| Formula | Case | Theory | Remark | Result |
|---|---|---|---|---|
| TiN(111), with a full layer of NH in the places of the next N versus amorphous HfO2 with 6.7 OH per nm² | initial uptake of tetrakis(dimethylamido)hafnium after the inhibitor (dimethylamino)trimethylsilane (100 Pa; a full layer wherever it stays), precursor at 10 Pa | transition-state theory on r²SCAN+rVV10 (no better than guessing on published processes) | this method missed its lab check on sticking probabilities; first steps on ideal surfaces, not a film's selectivity; one patch of a glass that a learned potential made; the limits are for a further step that takes 1 s or no time; this approach missed its lab check on selectivity; uptake on HfO2 is rough | lower limit of log10 of the uptake rate on NH-covered TiN over that on HfO2 (150 °C) -2.5; lower limit of log10 of the uptake rate on NH-covered TiN over that on HfO2 (250 °C) -1.5; upper limit of log10 of the uptake rate on NH-covered TiN over that on HfO2 (150 °C) 10.5; upper limit of log10 of the uptake rate on NH-covered TiN over that on HfO2 (250 °C) 9.1 |
| bare Ir(111) | reaction MoOCl4 → MoOCl3* + Cl*, 1.02 nm² cell | optB88-vdW//r²SCAN+rVV10 | not checked against measurements; other bonds change too | reaction energy (from the separated reactants to the adsorbed products) -2.82 eV |
| third transition state in the aqueous cleavage of the Si-O bond of Si(OH)3-OAl(OH)2(H2O) (a cluster model of a silicate of Al) by H3PO4 | 3 further explicit waters, etchant at 1 mol/L, associative path; at this point: Si-O breaks and 2 H transfers | ωB97M-V/SMD//B3LYP-D4 | - | Si-O Wiberg bond order (bond to the leaving group) 0.34; intrinsic atomic orbital charge on the central Si 1.89 e; intrinsic atomic orbital charge on the leaving O -0.87 e |
| gaseous GeHBr | name: bromogermylene | ωB97M-V//ωB97X-D3(BJ) | - | Ge 4p share of the extra electron's orbital in the relaxed anion 92 %; Br 4p share of the extra electron's orbital in the relaxed anion 7 %; root-mean-square radius of the extra electron's orbital in the relaxed anion 2.0 Å |
| reaction CoCp2* → Co(Cp)* + (Cp)* on Al/Co-terminated CoAl(110) | - | RPBE//rev-vdW-DF2 | this method puts whole depositions too far uphill; the program warned about an electronic state; may include the slab's own magnetism | reaction energy (each species adsorbed separately) -1.29 eV |
| pseudomorphic Ir film on the bare TiN(100) surface | 3-monolayer film | r²SCAN+rVV10 | - | work function 5.86 eV; shortest distance from the first layer to substrate N 2.02 Å; Bader charge per atom of the first layer -0.24 e; magnitude of the top layer's Hirshfeld spin moment per atom 0.00 μB; top layer's d-band centre relative to the Fermi level -1.83 eV |
| bare Si(100), with buckled dimers (p(2×2)) | I atom (bonded to Hf, and to Si of the surface; one of 2 alike) of intact adsorbed HfI4, coverage 0.85 per nm² | PBEsol ΔSCF on r²SCAN+rVV10 geometries | not checked against measurements | core-level I 3d5/2 binding-energy shift (relative to I bonded to Hf in gaseous HfI4) -1.11 eV |
| amorphous indium gallium zinc oxide with an atomic ratio of In:Ga:Zn = 4:2:3 | O atom (bonded to 1 In and 2 Zn; 3.69 Å from the defect) at an O vacancy holding one H (charge -1; as H on metal; the missing O was bonded to 3 In; nearest metals In at 1.7 Å, In at 2.1 Å, In at 2.3 Å, Ga at 3.0 Å and Zn at 3.1 Å) | r2SCAN meta-GGA | not checked against measurements; a learned potential made the glass; it may ionize in a larger cell; metals trap two of the electrons, and in HSE06 such forms are almost never as stable as charge +1; without the cell's charged background, about 0.2 eV higher per unit of positive charge; with the core hole its sign may differ | initial-state O 1s binding-energy shift (relative to its element's mean in the defect-free film) -0.62 eV; initial-state O 1s binding-energy shift (relative to the same atom without the defect) -0.43 eV |